| crystal | symmetry | case | method | remark | result |
|---|---|---|---|---|---|
| intermetallic ScAl | Pm-3m, No. 221 | Pt dissolved, chemical-potential range limited by precipitation of the pure elements or by vacancies forming spontaneously, without other compounds as competing phases | PBEsol on r2SCAN geometries | the same calculation in r2SCAN missed its lab check; this route is in doubt | equilibrium Ea for Al-vacancy-assisted diffusion from the ground-state site, Sc-rich 2.93 eV; activation energy for Al-vacancy-mediated diffusion at equilibrium under Al-rich conditions, referenced to the most stable site 4.22 eV |
| H-terminated Ge(100)-(2×1) (one H per dimer atom) | - | etch step (*Ge)2(*GeH)Ge(CH3) + HF(g) → (*Ge)2GeF(CH3) + *GeH2 (HF breaking the Ge-Ge dimer bond), in-plane cell area of 1.28 nm² | rev-vdW-DF2//r2SCAN+rVV10 | not checked against measurements | E_ads of the reactant (negative if bound) -0.19 eV; ΔE (separated reactants → product) -0.31 eV |
| adsorbate-free wurtzite-type ZnO(10-10) | - | B atom (in BCl2; bonded to 2 Cl, and to O of the surface) of reacted BCl3 (split into BCl2 (on O and Zn) and Cl (on Zn)), areal coverage of 0.75 per square nanometer | r2SCAN on r2SCAN+rVV10 geometries | other products may be lower | atoms-in-molecules (AIM) charge on B in the ground state 2.16 e |
| orthorhombic Hf0.5Zr0.5O2(100)/amorphous SiO2 stack | - | Si atom (bonded to 3 O at 1.62 to 1.63 Å and 1 Si at 2.40 Å; 1.2 Å from the defect's centre; 2.9 Å into the amorphous SiO2 from the interface) at an O vacancy (charge 0; 1.9 Å into the amorphous SiO2 from the interface) in a stack | PBEsol ΔSCF on HSE06 geometries | atoms' shifts narrowly missed their lab check; one small model of the interface; the alloy is an ordered stand-in; the frozen core made Si's shifts 12% too large in test molecules | Si 2p XPS peak shift toward higher binding energy from the average position inside the amorphous SiO2 before the defect is introduced -0.62 eV; ΔE_init(Si 2p) relative to the mean binding energy inside defect-free a-SiO2 0.03 eV; Si 2p binding energy shift arising from final-state effects, relative to the average line inside the amorphous SiO2 in the absence of the defect -0.65 eV |
| interstitial O near the interface of SiO2 on the polar faces of 4H-SiC | - | 3.9 Å into the amorphous SiO2 from interface 2, the C face, (000-1), of 4H-SiC against SiO2, bonded to 2 Si at charge 0, bonded to 2 Si at charge -2 | TASK | one site in one model; its rebonding leaves an atom further out short of a bond; the defect moves or rebonds away from this site; the same calculation in HSE06 missed its lab check | position of the 0/-1 charge transition level relative to the valence-band maximum of 4H-SiC 0.01 eV |
| lanthanum-doped cubic SrTiO3 (space group Pm-3m), 6.25% Sr-site substitution, 1.0×10²¹ cm⁻³ | - | neutral dopants arranged periodically, fixed undoped r2SCAN cell, without spin-orbit interaction | r2SCAN meta-GGA | not checked against measurements; forms that distort the whole host were lower | number of conduction-band electrons per donor 1 |
| rhodium aluminide (RhAl) | Pm-3m, No. 221 | In diffusing by the vacancy mechanism, on the Al sublattice, in a pair with one Al vacancy | RPBE on r2SCAN geometries | the same calculation in r2SCAN missed its lab check | diffusion activation energy at constant vacancy concentration 1.77 eV |
| amorphous gallium zinc oxide with an atomic Ga:Zn ratio of 1:5 | - | O atom (neighbours Zn at 1.89 Å (which has 4 O), Ga at 1.90 Å (5 O), Zn at 1.94 Å (4 O); 3.5 Å from the defect) at an O vacancy (charge 0; the missing O was bonded to 1 Ga and 3 Zn; nearest metals Zn at 1.6 Å, Ga at 1.6 Å, Zn at 2.4 Å, Zn at 2.4 Å and Ga at 3.2 Å) | LAK on r2SCAN geometries | such values missed their lab check; a learned potential made the glass | C_Q(¹⁷O) 3.40 MHz; EFG asymmetry parameter η 0.38 |
| GdScO3 perovskite | - | 0% biaxially strained (110) film, P-1 structure, pseudo-cubic axes a ≤ b, single-domain fixed-strain response at 0 K | DFT-LDA | not checked against measurements | mean static relative permittivity 24.5; static dielectric constant perpendicular to the film 25.9; static κ along the a axis 27.4; εb(0) 23.2; εc(0) 23.0 |
| Ru on the Co site at the CSL interface between Si-terminated CoSi2(111) and Ta-terminated TaN(0001) in the WC structure | - | solute on an Co site, 1.8 Å from the interface, 0.86 nm²/solute, 7:12 matched surface cells, rotated 10.9°, TaN strained by -2.2%/-2.2% | r2SCAN meta-GGA | not checked against measurements; an idealized interface, with no sites tried inside the TaN | ΔE_seg from a substitutional site in bulk CoSi2 (negative = attractive) -0.87 eV |
| bilayer of H-WSTe (S-W-Te from the bottom) on H-WSTe (Te-W-S from the bottom) in AbA CbC stacking | - | stacking listed bottom to top, anions in uppercase | rev-vdW-DF2 | not checked against measurements | absolute VBM position (referenced to the vacuum above) -3.757 eV; conduction band edge with respect to the vacuum level above the slab -3.357 eV |
| bare (0001)-oriented β-Si3N4 surface | - | C atom (in C8H12Pt; bonded to 2 H and C, and to Si of the surface) of reacted Pt(MeCp)Me3 (split into C9H15Pt (on N and Si) and H (on N)), areal coverage of 0.67 per square nanometer | r2SCAN+rVV10 | the surface is metastable, as it has a lower form; other products may be lower | minimum bond distance r_min(C–H) 1.09 Å; longest C-H bond distance 1.10 Å; d(C–C) 1.48 Å; r(C_ads–Si_surf) 1.90 Å; height above the topmost non-hydrogen atom of the adsorbate-free surface 1.6 Å |
| additional iron atom in the amorphous Al2O3 matrix | - | charge state -1, EF at midgap, averaged over the lowest-energy site of each cell | HSE06 on r2SCAN geometries | not checked against measurements; a learned potential made the glass | incorporation energy relative to an isolated Fe atom 1.37 eV |
| the aqueous cleavage of the Si-Si bond of Si(SiH3)F2-SiH3 (a cluster model of silicon) by HF2⁻ | - | 4 further explicit waters, etchant at 1 mol/L, associative path | ωB97M-V/C-PCM//B3LYP-D4 | this method missed its lab check | ΔG of the reactant complex vs. separated reactants (25 °C) 19.6 kJ mol⁻¹; ΔG(INT1, adduct) at 25 °C relative to separated reactants -1.5 kJ mol⁻¹; ΔG‡ of TS2 (Si–F bond making with H transfer, 25 °C) measured from the separated reactants 29.1 kJ mol⁻¹; relative Gibbs energy of the adduct INT2 (25 °C, separated reactants as zero) 22.0 kJ mol⁻¹; Gibbs energy of the third transition state relative to the separated reactants, Si-Si breaks, 25 °C 58.4 kJ mol⁻¹; ΔG(INT3) vs. separated reactants (bond broken, new group on the center, 25 °C) 29.3 kJ mol⁻¹ |
| Ti3SiC2 | P63/mmc | Pd on Ti's site, the lowest of the inequivalent sites | RPBE on r2SCAN geometries | not checked against measurements | dissolution energy of Pd with elemental bulk Pd and Ti as reference states 2.85 eV |
| Ir(CH2CHCH)(ads) on Ir(100) | - | - | rev-vdW-DF2 | - | minimum Ir(ads)-Ir(surf) bond distance 2.56 Å; minimum bond length from adsorbed-species carbon to surface iridium 2.09 Å; largest C-H bond length inside the adsorbate 1.10 Å; largest Ir-C bond length inside the adsorbate 2.22 Å; longest C-C bond length in the adsorbate 1.49 Å |